Al2As5Ga2In in I-4m2, +1.5% uniaxial strain along [110] by HSE06 => theoretical E_g (direct) 1.355 eV, E_strained − E_unstrained 1.304 meV per atom, uniaxial stress (+ tensile, − compressive) 1.179 GPa
In5N2As2Sb in R3m by optB86b-vdW (remark: doubtful: it includes the strain energy of another functional's geometry) => formation energy per atom 0.15 eV per atom
CsHg2Li2RbSe4 in Cmm2, on the lattice of CsRbLi2Hg2Te4 by HSE06 => theoretical E_g (direct) 2.802 eV
rocksalt indium phosphide in Fm-3m, -2.25% uniaxial strain along [111] by HSE06 => softest optical mode frequency at q = 0 (negative if unstable) 154.3 cm^-1
B2CsNbO6 in R-3m by AM05 => mean electronic dielectric constant ε_∞ 3.653, zero-frequency electronic refractive index (directional average) 1.911, double refraction (n_e − n_o) -0.333
Ga2AlBAs4 in R3m by HSE06 => average volume per atom 20.6 Å^3/atom
Li2RhSb in F-43m by PBEsol => compression modulus 92 GPa
ZrSn2S2Se4 in C2/m by r2SCAN+rVV10+SOC (remark: doubtful) => direction-averaged hole mass m_h (harmonic mean) 0.357 m_0